First-principles data

beta-SiC, Cu_Si center, net spin 2 μB at charge -1 and 1 μB at charge -2 | HSE06 + one-dimensional multiphonon theory (remark: the spin is unsure; from an extrapolated curve; such values missed their lab check badly, and real capture can be far faster) | direct multiphonon electron capture cross-section at 300 K, charge state -1: 2.3e-16 cm² | direct multiphonon electron capture cross-section at 150 K, charge state -1: 7.5e-17 cm² | direct multiphonon electron capture cross-section at 450 K, charge state -1: 3.5e-16 cm² | electron capture coefficient C_n at 300 K by direct multiphonon capture, initial charge state -1: 4.8e-09 cm³/s | thermal activation energy of σ_n near 300 K, electron capture at q = -1: 0.03 eV
m-ZrO2, C_i center, net spin 1 μB at charge -3 and 0 μB at charge -4, in a metastable form at charge -4 | DD-r²SCAN + one-dimensional multiphonon theory with HSE06 coupling (remark: one charge is never the lowest (negative U); the same atoms are lower as another defect; the repulsion is overstated; such values missed their lab check badly, and real capture can be far faster) | direct multiphonon electron capture cross-section at 300 K, charge state -3: 1.8e-19 cm²
monoclinic HfO2 in #14, Si_Hf-W_Hf associate, net spin 1 μB at charge -1 and 2 μB at charge -2, in a metastable form at charge -1 | HSE06 + one-dimensional multiphonon theory (remark: may be a broken-symmetry spin state; the carrier changes its orbital on the way; from an extrapolated curve; other routes probably dominate; such values missed their lab check badly, and real capture can be far faster) | direct multiphonon electron capture cross-section at 300 K, charge state -1: 2.2e-19 cm² | direct multiphonon electron capture cross-section at 150 K, charge state -1: 3.1e-20 cm² | direct multiphonon electron capture cross-section at 450 K, charge state -1: 5.3e-19 cm² | electron capture coefficient C_n at 300 K by direct multiphonon capture, initial charge state -1: 2e-12 cm³/s | thermal activation energy of σ_n near 300 K, electron capture at q = -1: 0.06 eV
alpha-quartz GeO2, P_Ge center, net spin 1 μB at charge 0 and 0 μB at charge -1 | r²SCAN + one-dimensional multiphonon theory with HSE06 coupling (remark: one charge is never the lowest (negative U); near or past the s-wave limit, so it only shows fast capture; such values missed their lab check badly, and real capture can be far faster) | direct multiphonon electron capture cross-section at 300 K, charge state 0: 9.9e-14 cm²
ZrSiO4 in #141, H_i center, net spin 1 μB at charge 0 and 0 μB at charge -1, in a metastable form at charge 0 | HISS + one-dimensional multiphonon theory with HSE06 coupling (remark: one charge is never the lowest (negative U); one vibration describes it poorly; other routes probably dominate; such values missed their lab check badly, and real capture can be far faster) | hole capture cross-section σ_p at 300 K via direct multiphonon emission, defect charge q = -1 before capture: 2.4e-19 cm²
rhombohedral perovskite LaAlO3, Fe_Al center, net spin 3 μB at charge +2 and 2 μB at charge +1 | r²SCAN + one-dimensional multiphonon theory with HSE06 coupling (remark: the spin is unsure; such values missed their lab check badly, and real capture can be far faster) | hole capture cross-section σ_p at 300 K via direct multiphonon emission, defect charge q = +1 before capture: 5.5e-18 cm²
rutile (TiO2), Re_Ti center, net spin 2 μB at charge +1 and 3 μB at charge 0, in a metastable form at charge +1 | HSE06 + one-dimensional multiphonon theory (remark: the carrier changes its orbital on the way; depends on the cell's size; from an extrapolated curve; other routes probably dominate; such values missed their lab check badly, and real capture can be far faster) | direct multiphonon electron capture cross-section at 300 K, charge state +1: 1.4e-17 cm² | direct multiphonon electron capture cross-section at 150 K, charge state +1: 1.4e-17 cm² | direct multiphonon electron capture cross-section at 450 K, charge state +1: 1.5e-17 cm² | electron capture coefficient C_n at 300 K by direct multiphonon capture, initial charge state +1: 1.7e-10 cm³/s | thermal activation energy of σ_n near 300 K, electron capture at q = +1: 0.00 eV
monoclinic Ga2O3, Se_O center, on the O site with 4 Ga neighbours at a mean 2.01 Å, net spin 1 μB at charge +5 and 0 μB at charge +4 | HSE06 + one-dimensional multiphonon theory (remark: it has rearranged away from the named sites; one charge is never the lowest (negative U); an unsure charge correction; from an extrapolated curve; other routes probably dominate; such values missed their lab check badly, and real capture can be far faster) | direct multiphonon electron capture cross-section at 300 K, charge state +5: 2.5e-23 cm² | direct multiphonon electron capture cross-section at 450 K, charge state +5: 7.3e-22 cm² | electron capture coefficient C_n at 300 K by direct multiphonon capture, initial charge state +5: 5.7e-16 cm³/s | thermal activation energy of σ_n near 300 K, electron capture at q = +5: 0.20 eV
β-Si3N4 in #176, C_Si-Hf_Si associate, net spin 0 μB at charge -2 and 1 μB at charge -3 | HISS + one-dimensional multiphonon theory with HSE06 coupling (remark: it has rearranged away from the named sites; the repulsion is overstated; such values missed their lab check badly, and real capture can be far faster) | direct multiphonon electron capture cross-section at 300 K, charge state -2: 1.9e-20 cm²
Si, C_Si-Cl_i associate, net spin 0 μB at charge +1 and 1 μB at charge 0 | r²SCAN + one-dimensional multiphonon theory with HSE06 coupling (remark: other routes probably dominate; such values missed their lab check badly, and real capture can be far faster) | hole capture cross-section σ_p at 300 K via direct multiphonon emission, defect charge q = 0 before capture: 2.3e-19 cm²
alpha-Al2O3 in #167, Ni_Al center, net spin 2 μB at charge -1 and 1 μB at charge -2 | DD-r²SCAN + one-dimensional multiphonon theory with HSE06 coupling (remark: other routes probably dominate; depends on where the coupling is taken; such values missed their lab check badly, and real capture can be far faster) | direct multiphonon electron capture cross-section at 300 K, charge state -1: 4e-19 cm²
rutile SnO2 in #136, Bi_Sn center, net spin 1 μB at charge 0 and 0 μB at charge -1 | HISS + one-dimensional multiphonon theory with HSE06 coupling (remark: near or past the s-wave limit, so it only shows fast capture; such values missed their lab check badly, and real capture can be far faster) | direct multiphonon electron capture cross-section at 300 K, charge state 0: 2e-13 cm²
wurtzite GaN in P63mc, P on N's site next to a vacancy of N, net spin 0 μB at charge +3 and 1 μB at charge +2 | DD-r²SCAN + one-dimensional multiphonon theory with HSE06 coupling (remark: one charge is never the lowest (negative U); the repulsion is overstated; such values missed their lab check badly, and real capture can be far faster) | hole capture cross-section σ_p at 300 K via direct multiphonon emission, defect charge q = +2 before capture: 1.3e-19 cm²
zinc blende ZnS in #216, P_S center, net spin 1 μB at charge +2 and 0 μB at charge +1 | r²SCAN + one-dimensional multiphonon theory with HSE06 coupling (remark: one charge is never the lowest (negative U); the spin is unsure; one charge would lose its carrier to a band; such values missed their lab check badly, and real capture can be far faster) | hole capture cross-section σ_p at 300 K via direct multiphonon emission, defect charge q = +1 before capture: 4.5e-24 cm²
wurtzite zinc oxide in #186, Tc replacing Zn, spin state with total moment 2 μB for defect charge +3 and 1 μB for defect charge +2 | HSE06 + one-dimensional multiphonon theory (remark: the spin is unsure; the repulsion is overstated; such values missed their lab check badly, and real capture can be far faster) | hole capture cross-section σ_p at 300 K via direct multiphonon emission, defect charge q = +2 before capture: 2.3e-23 cm² | hole capture cross-section σ_p at 450 K via direct multiphonon emission, defect charge q = +2 before capture: 1.8e-22 cm² | direct multiphonon hole capture coefficient at 300 K for the defect in charge state +2: 2e-16 cm³/s | activation energy of the hole capture cross section near 300 K for charge state +2: 0.14 eV
InGaZnO4 in #10, Sn_Ga-V_In associate, with its cations ordered, on the In site with 6 O neighbours at a mean 2.19 Å, net spin 2 μB at charge +2 and 1 μB at charge +1 | r²SCAN + one-dimensional multiphonon theory with HSE06 coupling (remark: the same atoms are lower as another defect; one charge would lose its carrier to a band; from an extrapolated curve; other routes probably dominate; such values missed their lab check badly, and real capture can be far faster) | direct multiphonon electron capture cross-section at 300 K, charge state +2: 4.4e-20 cm²
ordered Hf0.5Zr0.5O2 in #7, Y_Zr center, net spin 2 μB at charge +1 and 1 μB at charge 0 | r²SCAN + one-dimensional multiphonon theory with HSE06 coupling (remark: the same atoms are lower as another defect; one charge would lose its carrier to a band; the host also self-traps holes; from an extrapolated curve; such values missed their lab check badly, and real capture can be far faster) | hole capture cross-section σ_p at 300 K via direct multiphonon emission, defect charge q = 0 before capture: 2.1e-18 cm²
Si2N2O in #36, P_Si center, net spin 1 μB at charge 0 and 0 μB at charge -1 | DD-r²SCAN + one-dimensional multiphonon theory with HSE06 coupling (remark: one charge is never the lowest (negative U); it has rearranged away from the named sites; one vibration describes it poorly; from an extrapolated curve; other routes probably dominate; such values missed their lab check badly, and real capture can be far faster) | hole capture cross-section σ_p at 300 K via direct multiphonon emission, defect charge q = -1 before capture: 7.3e-24 cm²
ZnTe, Co_Zn center, net spin 3 μB at charge 0 and 2 μB at charge -1 | r²SCAN + one-dimensional multiphonon theory with HSE06 coupling (remark: from an extrapolated curve; other routes probably dominate; such values missed their lab check badly, and real capture can be far faster) | direct multiphonon electron capture cross-section at 300 K, charge state 0: 1.5e-20 cm²
GaP, Ga_P center, net spin 2 μB at charge 0 and 1 μB at charge -1 | HSE06 + one-dimensional multiphonon theory (remark: the spin is unsure; the carrier changes its orbital on the way; from an extrapolated curve; other routes probably dominate; such values missed their lab check badly, and real capture can be far faster) | hole capture cross-section σ_p at 300 K via direct multiphonon emission, defect charge q = -1 before capture: 1.7e-18 cm² | hole capture cross-section σ_p at 150 K via direct multiphonon emission, defect charge q = -1 before capture: 5.5e-20 cm² | hole capture cross-section σ_p at 450 K via direct multiphonon emission, defect charge q = -1 before capture: 1.9e-17 cm² | direct multiphonon hole capture coefficient at 300 K for the defect in charge state -1: 2.5e-11 cm³/s | activation energy of the hole capture cross section near 300 K for charge state -1: 0.15 eV
BN in F-43m, Mn on B's site, net spin 1 μB at charge +1 and 2 μB at charge 0, in a metastable form at charge 0 | HISS + one-dimensional multiphonon theory with HSE06 coupling (remark: a lower electronic state was found; other routes probably dominate; such values missed their lab check badly, and real capture can be far faster) | hole capture cross-section σ_p at 300 K via direct multiphonon emission, defect charge q = 0 before capture: 1.3e-21 cm²
c-In2O3, Ag_In center, on the In site with 6 O neighbours at a mean 2.18 Å, net spin 0 μB at charge +2 and 1 μB at charge +1 | HISS + one-dimensional multiphonon theory with HSE06 coupling (remark: a lower electronic state was found; from an extrapolated curve; other routes probably dominate; depends on where the coupling is taken; such values missed their lab check badly, and real capture can be far faster) | direct multiphonon electron capture cross-section at 300 K, charge state +2: 6.2e-22 cm²
α-quartz SiO2, S_O-Li_i associate, net spin 1 μB at charge 0 and 0 μB at charge -1 | HSE06 + one-dimensional multiphonon theory (remark: one charge is never the lowest (negative U); the carrier changes its orbital on the way; depends on where the coupling is taken; such values missed their lab check badly, and real capture can be far faster) | direct multiphonon electron capture cross-section at 300 K, charge state 0: 2.4e-15 cm² | direct multiphonon electron capture cross-section at 150 K, charge state 0: 1.5e-15 cm² | direct multiphonon electron capture cross-section at 450 K, charge state 0: 3.2e-15 cm² | electron capture coefficient C_n at 300 K by direct multiphonon capture, initial charge state 0: 4e-08 cm³/s | thermal activation energy of σ_n near 300 K, electron capture at q = 0: 0.02 eV
cubic CaF2, H_i center, net spin 1 μB at charge 0 and 0 μB at charge -1 | HSE06 + one-dimensional multiphonon theory (remark: one charge is never the lowest (negative U); such values missed their lab check badly, and real capture can be far faster) | direct multiphonon electron capture cross-section at 300 K, charge state 0: 4.8e-18 cm² | direct multiphonon electron capture cross-section at 150 K, charge state 0: 8.8e-19 cm² | direct multiphonon electron capture cross-section at 450 K, charge state 0: 2.5e-17 cm² | electron capture coefficient C_n at 300 K by direct multiphonon capture, initial charge state 0: 7.6e-11 cm³/s | thermal activation energy of σ_n near 300 K, electron capture at q = 0: 0.10 eV
GaAs, S_As-H_i associate, net spin 0 μB at charge +2 and 1 μB at charge +1, in a metastable form at charge +2 | HISS + one-dimensional multiphonon theory with HSE06 coupling (remark: one charge is never the lowest (negative U); the pair isn't bound at some charges; depends on where the coupling is taken; such values missed their lab check badly, and real capture can be far faster) | hole capture cross-section σ_p at 300 K via direct multiphonon emission, defect charge q = +1 before capture: 1.3e-16 cm²
antiferrodistortive SrTiO3, Cr_Ti center, net spin 1 μB at charge +1 and 2 μB at charge 0 | HSE06 + one-dimensional multiphonon theory (remark: the carrier changes its orbital on the way; depends on the cell's size; may include a distortion of the host itself; other routes probably dominate; such values missed their lab check badly, and real capture can be far faster) | direct multiphonon electron capture cross-section at 300 K, charge state +1: 2.5e-19 cm² | direct multiphonon electron capture cross-section at 150 K, charge state +1: 8.9e-20 cm² | direct multiphonon electron capture cross-section at 450 K, charge state +1: 7.9e-19 cm² | electron capture coefficient C_n at 300 K by direct multiphonon capture, initial charge state +1: 2.9e-12 cm³/s | thermal activation energy of σ_n near 300 K, electron capture at q = +1: 0.06 eV
cubic Sc2O3 in #206, Al_Sc center, on the Sc site with 6 O neighbours at a mean 2.12 Å, net spin 1 μB at charge +1 and 0 μB at charge 0, in a metastable form at charge +1 | HISS + one-dimensional multiphonon theory with HSE06 coupling (remark: from an extrapolated curve; near or past the s-wave limit, so it only shows fast capture; such values missed their lab check badly, and real capture can be far faster) | hole capture cross-section σ_p at 300 K via direct multiphonon emission, defect charge q = 0 before capture: 3.4e-15 cm²